compound	space group	functional	remark	result
NaPbMnO₄	Imma	hybrid DFT (HSE06)	-	calculated minimum direct band gap 1.97 eV; calculated band gap including spin-orbit coupling 1.85 eV
SrPt5Ga2	Immm	DFT (r2SCAN)	-	average Bader charge of Sr 1.45 e; average Bader charge of Pt -0.59 e; average Bader charge of Ga 0.74 e
VAu4	I4/m	DFT (r2SCAN)	-	elastic tensor component C16 -2.5 GPa
RbNaPa₂S₅	I4/mcm	r2SCAN+rVV10	-	magnetic moment per atom 0.22 Bohr magnetons per atom
MgSc₅S₆	C2/m	DFT (r2SCAN)	-	position of the reflectivity dip 430 nm; dip reflectance 2 %
Zr2Zn2In	Cmmm	DFT (r2SCAN)	-	absorptive part of the interband relative permittivity at 0.5 eV 31; absorptive part of the interband relative permittivity at 0.75 eV 28; absorptive part of the interband relative permittivity at 1 eV 29; absorptive part of the interband relative permittivity at 1.25 eV 28; absorptive part of the interband relative permittivity at 1.5 eV 25; absorptive part of the interband relative permittivity at 2 eV 20
La₂CoB₁₀	Pbam	DFT (r2SCAN)	metallic, and in good metals electrons carry most of the heat	Pugh's ductility index (B/G) 1.17; longitudinal sound velocity 8.61 km s⁻¹; transverse sound velocity 5.44 km s⁻¹; average sound speed v_avg 5.99 km s⁻¹; Debye temperature 816 K; glass limit of κ_lat 2.3 W m⁻¹ K⁻¹
Tb₂NiAs₂	P6₃/mmc	DFT (r2SCAN)	-	elastic tensor component C11 181 GPa; elastic tensor component C12 79.0 GPa; elastic tensor component C13 68.9 GPa; elastic tensor component C33 141 GPa; elastic tensor component C44 66.4 GPa
La₂NiAg	P4/mmm	DFT (r2SCAN)	-	absolute value of the nuclear quadrupole coupling constant of nickel 1.91 MHz; highest Ni NQR frequency 0.955 MHz; principal component of the electric field gradient at the silver site -0.53 ×10²¹ V/m²; Ag-site field-gradient asymmetry parameter 0.00
argyrodite Ag₈SiSe₆	Pmn2₁	r2SCAN shifted to the HSE06 gap	-	RI (long-wavelength limit) 2.96; high-frequency relative permittivity 8.74; refractive index at a wavelength of 589 nm 3.12; birefringence Δn at long wavelengths 0.054; refractive-index anisotropy at 589 nm 0.073; direct absorption onset at α = 1 μm⁻¹ 1.05 eV
La2RhGe2	C2/m	DFT (r2SCAN)	-	principal component of the electric field gradient at the rhodium site 14.2 ×10²¹ V/m²; Rh-site field-gradient asymmetry parameter 0.28
CaCu6Sb2	P4/mmm	DFT (r2SCAN)	-	enthalpy of formation -0.17 eV per atom